Simulation summary

LAK on r2SCAN geometries run on amorphous InGaZnO4 (cooled at 3 K/ps), Ga atom (bonded to 4 O; 3.87 Å from the defect) at interstitial H (charge -1; as a hydroxyl; nearest metals Zn at 2.3 Å, Ga at 2.3 Å, In at 2.5 Å, Ga at 2.8 Å and In at 2.8 Å) (remark: such values missed their lab check; a learned potential made the glass; it may ionize in a larger cell; metals trap two of the electrons, and in HSE06 such forms are almost never as stable as charge +1; the sign means little, as η is near 1) finished: ⁷¹Ga quadrupolar coupling constant C_Q = 9.2 MHz